DFT results

amorphous Al2O3 on amorphous InGaZn4O7, model's 6 Al atoms bonded to six O in the amorphous Al2O3 in a stack | PBEsol on HSE06 geometries (remark: atoms' shifts narrowly missed their lab check; one small model of the interface; the frozen core made Al's shifts 12% off in test molecules) | average Al 2p binding-energy shift in the initial-state approximation, referenced to the mean of the aluminum atoms inside the amorphous Al$_2$O$_3$: 0.01 eV | minimum initial-state ΔBE(Al 2p) vs. mean line in the a-Al$_2$O$_3$ interior: -0.36 eV | highest initial-state contribution to the aluminum 2p binding-energy shift relative to the mean line inside the a-Al$_2$O$_3$: 0.65 eV